Simulation summary

Calculations on an O atom (bonded to 2 Ga and 1 Zn; 2.78 Å from the defect) at interstitial H (charge +1; as a hydroxyl; nearest metals Zn at 2.4 Å, Ga at 2.5 Å, Ga at 2.6 Å, In at 2.8 Å and In at 3.0 Å) in low-density non-crystalline InGaZnO4 (mass density 4.75 g/cm³) with HSE06 on r²SCAN geometries (remark: such values missed their lab check; a learned potential made the glass; includes a lasting rearrangement of the glass) yield a ¹⁷O C_Q of 5.38 MHz.
Calculations on an O atom (bonded to 3 In; 3.16 Å from the defect) at an O vacancy holding one H (charge -1; as H on metal; the missing O was bonded to 2 In and 1 Ga; nearest metals In at 1.9 Å, Ga at 2.1 Å, In at 2.3 Å, Zn at 2.7 Å and Zn at 3.2 Å) in amorphous mixed oxide of indium, gallium and zinc in the atomic proportions 2:1:1 with HSE06 on r²SCAN geometries (remark: such values missed their lab check; a learned potential made the glass; it may ionize in a larger cell; metals trap two of the electrons, and in HSE06 such forms are almost never as stable as charge +1) yield a ¹⁷O C_Q of 5.84 MHz.